According to G0W0@r2SCAN, 2H-GeSi (start: r²SCAN) has a minimum direct gap from r²SCAN-based G₀W₀ of 1.21 eV and a difference between the direct and fundamental band gaps (G0W0 from r2SCAN) of 0.10 eV.
At the DFT-r2SCAN level, MgHf2N3 (space group P63/mmc, hexagonal) shows a hyperbolic bandwidth of 0.20 eV, a chroma C* of 17, a L* of 43, a red–green coordinate a* of 8, a b* of -15 and a smallest principal plasma frequency ħω_p of 2.56 eV.
At the an optimally tuned hybrid (PBE-based) level, AgGaSi2P4 (space group I-4, tetragonal) shows a tuned short-range Hartree–Fock exchange fraction of 20.1 % and a second central moment of the Wannier function used in the tuning procedure of 3.40 Å².
At the r2SCAN, for the best-conducting or the mean polarisation level, In2Bi3 (space group I-43d, cubic) shows a lowest plasmon excitation energy (polarization-averaged or polarized along the best-conducting direction) of 12.64 eV.